Calculated properties

- anhydrite (CaSO4) [Cmcm]: mBJ (remark: doubtful) hole mass (harmonic mean over directions) 4.787 m_e
- InAlS₃ [R3c, No. 161], +1% (0001) biaxial strain: PBEsol hole mass (harmonic mean over directions) 0.671 m_e
- Al₃AsSb₂ [Imm2, No. 44]: revPBE hole mass (harmonic mean over directions) 0.186 m_e, shear modulus (Hill average) 32.52 GPa, Young's modulus (Hill average) 80.88 GPa, Poisson's ratio (Hill average) 0.243, Vickers hardness (empirical estimate) 4.911 GPa
- KScHf₂O₆ [Amm2, No. 38], 10 GPa: PBE hole mass (harmonic mean over directions) 1.771 m_e
- SnCdO₂ [Cm, No. 8]: PBE+D3(BJ) hole mass (harmonic mean over directions) 0.304 m_e
- Y₂InBN₄ [Cm, No. 8]: revPBE (remark: doubtful) hole mass (harmonic mean over directions) 1.263 m_e
- CdAl₂O₄ [Fd3̄m, No. 227], at the lattice parameters of ZnAl₂O₄: LDA (remark: doubtful) hole mass (harmonic mean over directions) 0.756 m_e
- Na5Cl3I2 [C2/m]: PBE (remark: doubtful) hole mass (harmonic mean over directions) 1.130 m_e
- Sc₂InGaSe₆ [R3, No. 146], (0001) plane strained biaxially by +2%, remaining dimensions unchanged: GLLB-SC hole mass (harmonic mean over directions) 0.742 m_e
- HfZrSnO₆ [P3m1, No. 156], 5 GPa: PBEsol hole mass (harmonic mean over directions) 0.973 m_e
- GeZrO₃ [Amm2, No. 38], at the lattice parameters of GeSnO₃: r2SCAN hole mass (harmonic mean over directions) 0.766 m_e
- Pb₂ZrHfO₆ [P4mm, No. 99], (001) plane strained biaxially by +1%, remaining dimensions unchanged: PBE hole mass (harmonic mean over directions) 0.678 m_e, energy relative to the unstrained cell 2.501 meV/atom, mean in-plane stress, positive in tension 3.034 GPa
- TiO2 [P3221], -2.4% biaxial strain in the (11-20) plane: GFN1-xTB (tight binding) (remark: doubtful) hole mass (harmonic mean over directions) 3.472 m_e; vs lab value: unstrained TiO2 (anatase, I41/amd): hole mass = 0.8 m_e
- PbHfO₃ [Amm2, No. 38], (100) plane strained biaxially by +2.4%, remaining dimensions unchanged: PBEsol hole mass (harmonic mean over directions) 0.613 m_e, energy relative to the unstrained cell 15.29 meV/atom, mean in-plane stress, positive in tension 6.992 GPa
- GaSc₄Al₂N₇ [I4mm, No. 107], +1.5% (110) biaxial strain: PBE hole mass (harmonic mean over directions) 0.361 m_e, energy relative to the unstrained cell 5.523 meV/atom, mean in-plane stress, positive in tension 5.566 GPa
- Y₃Au₃Sb₄ [I4̄3d, No. 220], +1.2% (001) biaxial strain: r2SCAN hole mass (harmonic mean over directions) 0.791 m_e, energy relative to the unstrained cell 3.221 meV/atom, mean in-plane stress, positive in tension 1.752 GPa
- Ga₃AlO₆ [Cm, No. 8], +3% shear deformation between [100] and [010]: WC hole mass (harmonic mean over directions) 3.384 m_e
- YScAl₂N₄ [Pmm2, No. 25]: r2SCAN+rVV10 hole mass (harmonic mean over directions) 0.424 m_e
- Li₂TaNbO₆ [R3, No. 146], +1.5% uniaxial strain parallel to [11̄00]: PBE hole mass (harmonic mean over directions) 2.012 m_e
- HgBr₂, two-dimensional (2D) nanosheet: PBEsol (remark: doubtful) hole mass (harmonic mean over directions) 1.057 m_e
- NaAgCl₂ [Amm2, No. 38]: PBE hole mass (harmonic mean over directions) 1.504 m_e
- CdZnS₂ [P3m1, No. 156], +1.5% (0001) biaxial strain: GLLB-SC hole mass (harmonic mean over directions) 0.517 m_e
- SrZrO3 [Cmcm]: PBEsol (remark: doubtful) hole mass (harmonic mean over directions) 1.806 m_e
- MgHgSnGeO₆ [R3, No. 146]: LDA (remark: doubtful) hole mass (harmonic mean over directions) 2.212 m_e
- alpha-Zn3P2 [P42/nmc], +0.8% biaxial strain in the (001) plane: PBE (remark: doubtful: the gap is so narrow that the bands may be inverted) hole mass (harmonic mean over directions) 0.189 m_e
- TiPtS₄ [P2/m, No. 10]: PBE+D3(BJ) (remark: doubtful: the gap is so narrow that the bands may be inverted) hole mass (harmonic mean over directions) 0.432 m_e
- YGaAl2O6 [Cm]: RPBE (remark: doubtful) hole mass (harmonic mean over directions) 4.015 m_e
- cubic perovskite RbPbCl3 [Pm-3m], at 0.5 GPa: vdW-DF2 hole mass (harmonic mean over directions) 0.198 m_e
- CdMnTe2 [Cm]: PBEsol (remark: doubtful) hole mass (harmonic mean over directions) 0.378 m_e
- La₂YAl₃O₉ [P4/mmm, No. 123]: r2SCAN (remark: doubtful) hole mass (harmonic mean over directions) 0.959 m_e
- BaCd₂P₂ [P3̄m1, No. 164]: LDA hole mass (harmonic mean over directions) 0.155 m_e
- Zn₅S₂Se₃ [I4̄m2, No. 119], +1.5% (100) biaxial strain: PBE hole mass (harmonic mean over directions) 0.270 m_e, energy relative to the unstrained cell 3.401 meV/atom, mean in-plane stress, positive in tension 1.735 GPa